surface reaction IrCl(CO)₃* + Zn* ⟶ Ir(CO)₃* + ZnCl* on the Ir(111) slab / r2SCAN+rVV10//rev-vdW-DF2 (remark: the same calculation in rev-vdW-DF2 missed its lab check; a lower minimum lies just before the saddle; the top lies below the separated reactants or products) / Ea relative to separately adsorbed reactants -0.16 eV
Al(CH₃)₂_ads + WOCl₄_ads → Al(CH₃)₂Cl_ads + WOCl₃_ads over W(110) / optB88-vdW//rev-vdW-DF2 (remark: the same calculation in rev-vdW-DF2 missed its lab check; the saddle is only one stage's, and another may be higher; the barrier may be too low, as DFT didn't follow the whole path; DFT didn't follow the whole path; the top lies below the separated reactants or products) / Ea relative to separately adsorbed reactants -0.14 eV
Langmuir–Hinshelwood reaction between Mo(NH₂)Br* and H* giving Mo(NH₂)* and HBr* on Mo/N-terminated beta-Mo₂N(001) / r2SCAN+rVV10//rev-vdW-DF2 (remark: the same calculation in rev-vdW-DF2 missed its lab check; the program warned about an electronic state; the saddle is only one stage's, and another may be higher; DFT didn't follow the whole path) / Ea relative to separately adsorbed reactants 2.91 eV
surface reaction MoO(OH)* + H* ⟶ MoO* + H₂O* on the Mo(110) slab / optB88-vdW//rev-vdW-DF2 (remark: the same calculation in rev-vdW-DF2 missed its lab check; the saddle is only one stage's, and another may be higher; DFT didn't follow the whole path) / Ea relative to separately adsorbed reactants 1.90 eV
reaction Ta(N(CH3)2)2N* + H* → Ta(N(CH3)2)N* + HN(CH3)2* on N-terminated ε-TaN(10-11) / rev-vdW-DF2 (remark: this method missed its lab check; the saddle is only one stage's, and another may be higher; DFT didn't follow the whole path) / Ea relative to separately adsorbed reactants 2.26 eV
reaction Cu(hfac)* + H* → Cu* + Hhfac* on Al-terminated θ-CuAl2(001), Hhfac: hexafluoroacetylacetone (enol), hfac: hexafluoroacetylacetonate / r2SCAN+rVV10//rev-vdW-DF2 (remark: the same calculation in rev-vdW-DF2 missed its lab check; a lower path, on which other bonds change too, may exist) / Ea relative to separately adsorbed reactants 1.63 eV
reaction Ru(acac)* + O* → Ru* + CH3C(O)2CHC(CH3)O* on Ru(10-15), acac: acetylacetonate / RPBE//rev-vdW-DF2 (remark: a much lower path may exist) / Ea relative to separately adsorbed reactants 2.36 eV
conversion of surface-bound cyclo[CCHCH(O)CHCHCH] to cyclo[CCCH(O)CHCHCH] by O adatoms, with OH* as co-product, on Rh(211) / r2SCAN+rVV10//rev-vdW-DF2 (remark: the same calculation in rev-vdW-DF2 missed its lab check; the slab's lower magnetic state isn't used) / Ea relative to separately adsorbed reactants 1.35 eV